Relaxed structures from a DFT study of MoF6 adsorbed on bare Pd(111)

They can include metastable forms and reference structures, such as a clean host or a free molecule. Learned potentials proposed many of the starting structures, and made any amorphous part.

A slab (F6MoPd64), relaxed in r2SCAN+rVV10 with the first 32 atoms held:
71
Lattice="11.0037 0 0 -5.5019 9.5295 0 0 0 28" pbc="T T F"
Pd 0 1.589 5
Pd 2.751 1.589 5
Pd 5.503 1.589 5
Pd 8.254 1.589 5
Pd -1.375 3.971 5
Pd 1.375 3.971 5
Pd 4.127 3.971 5
Pd 6.878 3.971 5
Pd -2.751 6.354 5
Pd 0 6.354 5
Pd 2.751 6.354 5
Pd 5.503 6.354 5
Pd -4.127 8.736 5
Pd -1.375 8.736 5
Pd 1.375 8.736 5
Pd 4.127 8.736 5
Pd 1.375 0.794 7.246
Pd 4.127 0.794 7.246
Pd 6.878 0.794 7.246
Pd 9.629 0.794 7.246
Pd 0 3.177 7.246
Pd 2.751 3.177 7.246
Pd 5.503 3.177 7.246
Pd 8.254 3.177 7.246
Pd -1.375 5.559 7.246
Pd 1.375 5.559 7.246
Pd 4.127 5.559 7.246
Pd 6.878 5.559 7.246
Pd -2.751 7.942 7.246
Pd 0 7.942 7.246
Pd 2.751 7.942 7.246
Pd 5.503 7.942 7.246
Pd -1.371 2.381 9.475
Pd 1.378 2.38 9.475
Pd 4.13 2.381 9.478
Pd 6.883 2.379 9.474
Pd -2.747 4.768 9.483
Pd 0.004 4.768 9.484
Pd 2.755 4.762 9.478
Pd 5.505 4.762 9.478
Pd -4.118 7.142 9.484
Pd -1.371 7.145 9.495
Pd 1.375 7.142 9.484
Pd 4.13 7.147 9.475
Pd -5.497 9.527 9.476
Pd -2.743 9.525 9.483
Pd 0 9.525 9.483
Pd 2.755 9.527 9.475
Pd 0.014 1.578 11.736
Pd 2.76 1.591 11.732
Pd 5.523 1.591 11.731
Pd 8.27 1.578 11.734
Pd -1.361 3.943 11.728
Pd 1.397 3.952 11.734
Pd 4.141 3.962 11.737
Pd 6.885 3.951 11.732
Pd -2.757 6.331 11.746
Pd 0.036 6.332 11.748
Pd 2.777 6.343 11.734
Pd 5.504 6.343 11.733
Pd -4.126 8.735 11.727
Pd 1.406 8.736 11.727
Pd 4.142 8.728 11.736
Pd -1.36 8.751 11.746
F -2.661 6.383 14.117
F -0.054 6.394 14.123
F -1.363 8.649 14.117
Mo -1.363 7.145 15.262
F -1.36 5.62 16.286
F -2.692 7.907 16.273
F -0.043 7.914 16.281

A slab (F6MoPd64), relaxed in r2SCAN+rVV10 with the first 32 atoms held:
71
Lattice="11.0037 0 0 -5.5019 9.5295 0 0 0 28" pbc="T T F"
Pd 0 1.589 5
Pd 2.751 1.589 5
Pd 5.503 1.589 5
Pd 8.254 1.589 5
Pd -1.375 3.971 5
Pd 1.375 3.971 5
Pd 4.127 3.971 5
Pd 6.878 3.971 5
Pd -2.751 6.354 5
Pd 0 6.354 5
Pd 2.751 6.354 5
Pd 5.503 6.354 5
Pd -4.127 8.736 5
Pd -1.375 8.736 5
Pd 1.375 8.736 5
Pd 4.127 8.736 5
Pd 1.375 0.794 7.246
Pd 4.127 0.794 7.246
Pd 6.878 0.794 7.246
Pd 9.629 0.794 7.246
Pd 0 3.177 7.246
Pd 2.751 3.177 7.246
Pd 5.503 3.177 7.246
Pd 8.254 3.177 7.246
Pd -1.375 5.559 7.246
Pd 1.375 5.559 7.246
Pd 4.127 5.559 7.246
Pd 6.878 5.559 7.246
Pd -2.751 7.942 7.246
Pd 0 7.942 7.246
Pd 2.751 7.942 7.246
Pd 5.503 7.942 7.246
Pd 1.379 2.381 9.474
Pd 4.136 2.376 9.484
Pd 6.881 2.37 9.489
Pd 9.625 2.374 9.487
Pd -2.746 4.757 9.477
Pd 0.004 4.766 9.49
Pd 2.757 4.765 9.49
Pd 5.508 4.757 9.477
Pd -4.121 7.141 9.476
Pd -1.367 7.139 9.477
Pd 1.383 7.142 9.481
Pd 4.131 7.138 9.474
Pd -5.496 9.525 9.473
Pd -2.747 9.526 9.472
Pd 0.007 9.522 9.482
Pd 2.755 9.52 9.48
Pd 0.027 1.573 11.733
Pd 2.759 1.575 11.733
Pd 5.508 1.566 11.748
Pd 8.282 1.563 11.749
Pd 1.393 3.943 11.738
Pd 4.147 3.95 11.739
Pd -1.361 3.951 11.735
Pd 6.895 3.953 11.73
Pd -2.739 6.33 11.729
Pd 0.015 6.331 11.746
Pd 2.774 6.331 11.745
Pd 5.525 6.33 11.73
Pd -4.108 8.716 11.732
Pd -1.384 8.72 11.713
Pd 4.169 8.717 11.713
Pd 1.389 8.717 11.766
F 5.618 0.442 14.046
F 8.02 0.576 14.012
F 0.269 7.289 14.005
F 2.671 7.425 14.023
Mo 1.394 8.696 14.619
F 0.211 8.592 16.028
F 2.587 8.782 16.021

A slab (F6MoPd64), relaxed in rev-vdW-DF2 with the first 32 atoms held:
71
Lattice="11.0752 0 0 -5.5376 9.5914 0 0 0 28.182" pbc="T T F"
Pd 0 1.599 5.033
Pd 2.769 1.599 5.033
Pd 5.539 1.599 5.033
Pd 8.308 1.599 5.033
Pd -1.384 3.997 5.033
Pd 1.384 3.997 5.033
Pd 4.154 3.997 5.033
Pd 6.923 3.997 5.033
Pd -2.769 6.395 5.033
Pd 0 6.395 5.033
Pd 2.769 6.395 5.033
Pd 5.539 6.395 5.033
Pd -4.154 8.793 5.033
Pd -1.384 8.793 5.033
Pd 1.384 8.793 5.033
Pd 4.154 8.793 5.033
Pd 1.384 0.799 7.293
Pd 4.154 0.799 7.293
Pd 6.923 0.799 7.293
Pd 9.692 0.799 7.293
Pd 0 3.198 7.293
Pd 2.769 3.198 7.293
Pd 5.539 3.198 7.293
Pd 8.308 3.198 7.293
Pd -1.384 5.595 7.293
Pd 1.384 5.595 7.293
Pd 4.154 5.595 7.293
Pd 6.923 5.595 7.293
Pd -2.769 7.994 7.293
Pd 0 7.994 7.293
Pd 2.769 7.994 7.293
Pd 5.539 7.994 7.293
Pd -0.001 0.001 9.536
Pd 2.772 -0.001 9.542
Pd 8.305 0.001 9.536
Pd -1.385 2.399 9.536
Pd 1.382 2.399 9.536
Pd 4.152 2.4 9.538
Pd 6.923 2.398 9.535
Pd -2.77 4.801 9.542
Pd -0.001 4.802 9.543
Pd 2.768 4.797 9.538
Pd 5.536 4.797 9.538
Pd -4.151 7.192 9.542
Pd 1.379 7.192 9.542
Pd 4.152 7.196 9.536
Pd -0.005 9.59 9.542
Pd -1.386 7.195 9.553
Pd 0.004 1.595 11.807
Pd 2.769 1.606 11.803
Pd 5.547 1.606 11.802
Pd 8.313 1.595 11.806
Pd -1.38 3.979 11.799
Pd 1.395 3.987 11.804
Pd 4.158 3.994 11.807
Pd 6.921 3.985 11.802
Pd -2.781 6.381 11.817
Pd 0.021 6.383 11.818
Pd 2.783 6.391 11.804
Pd 5.532 6.391 11.803
Pd -4.16 8.796 11.798
Pd -1.379 8.81 11.817
Pd 1.402 8.798 11.798
Pd 4.158 8.791 11.807
F -2.684 6.428 14.28
F -0.066 6.441 14.283
F -1.383 8.704 14.279
Mo -1.38 7.193 15.424
F -2.716 7.956 16.45
F -1.373 5.659 16.457
F -0.056 7.967 16.456

A slab (F6MoPd64), relaxed in vdW-DF2 with the first 32 atoms held:
71
Lattice="11.5682 0 0 -5.7841 10.0183 0 0 0 29.4364" pbc="T T F"
Pd 0 1.671 5.257
Pd 2.892 1.671 5.257
Pd 5.785 1.671 5.257
Pd 8.677 1.671 5.257
Pd -1.446 4.175 5.257
Pd 1.445 4.175 5.257
Pd 4.339 4.175 5.257
Pd 7.231 4.175 5.257
Pd -2.892 6.68 5.257
Pd 0 6.68 5.257
Pd 2.892 6.68 5.257
Pd 5.785 6.68 5.257
Pd -4.339 9.184 5.257
Pd -1.446 9.184 5.257
Pd 1.445 9.184 5.257
Pd 4.339 9.184 5.257
Pd 1.445 0.835 7.618
Pd 4.339 0.835 7.618
Pd 7.231 0.835 7.618
Pd 10.123 0.835 7.618
Pd 0 3.34 7.618
Pd 2.892 3.34 7.618
Pd 5.785 3.34 7.618
Pd 8.677 3.34 7.618
Pd -1.446 5.844 7.618
Pd 1.445 5.844 7.618
Pd 4.339 5.844 7.618
Pd 7.231 5.844 7.618
Pd -2.892 8.349 7.618
Pd 0 8.349 7.618
Pd 2.892 8.349 7.618
Pd 5.785 8.349 7.618
Pd -1.443 2.504 9.957
Pd 1.447 2.503 9.957
Pd 4.341 2.504 9.96
Pd 7.234 2.502 9.956
Pd -2.889 5.013 9.966
Pd 0.003 5.013 9.966
Pd 2.895 5.008 9.96
Pd 5.786 5.008 9.96
Pd -4.33 7.509 9.966
Pd -1.443 7.512 9.978
Pd 1.444 7.509 9.966
Pd 4.341 7.514 9.957
Pd -5.78 10.016 9.957
Pd -2.884 10.014 9.966
Pd -0.001 10.014 9.965
Pd 2.894 10.017 9.957
Pd 0.012 1.661 12.33
Pd 2.898 1.677 12.327
Pd 5.805 1.676 12.325
Pd 8.693 1.66 12.328
Pd -1.433 4.144 12.319
Pd 1.467 4.155 12.328
Pd 4.351 4.167 12.331
Pd 7.235 4.153 12.325
Pd -2.906 6.655 12.332
Pd 0.039 6.656 12.334
Pd 2.919 6.67 12.328
Pd 5.781 6.67 12.327
Pd -4.343 9.187 12.319
Pd -1.433 9.208 12.332
Pd 1.479 9.187 12.319
Pd 4.352 9.178 12.33
F -2.768 6.739 14.852
F -0.099 6.738 14.854
F -1.43 9.052 14.85
Mo -1.434 7.511 16.021
F -1.436 5.949 17.07
F -2.789 8.297 17.064
F -0.079 8.293 17.067
